Calculated properties

According to PBE0-D3(BJ), the gas-phase reaction TeH(OSiMe3) → TeH + OSiMe3 has a length of the Te-O bond to the dissociating ligand before dissociation of 1.950 Å, a Σ(Wiberg-Mayer bond orders) to the leaving ligand of 0.81, an inverse compliance constant of the breaking bond of 329 N/m, a total Bader charge of the departing ligand in the reactant complex of -0.57 e and a D_e (frozen fragment geometries) of 281 kJ/mol. According to PBE0-D3(BJ), the gas-phase reaction TeH(OMe) → TeH + OMe has a length of the Te-O bond to the dissociating ligand before dissociation of 1.957 Å, a Σ(Wiberg-Mayer bond orders) to the leaving ligand of 0.82, an inverse compliance constant of the breaking bond of 317 N/m, a total Bader charge of the departing ligand in the reactant complex of -0.55 e and a D_e (frozen fragment geometries) of 228 kJ/mol.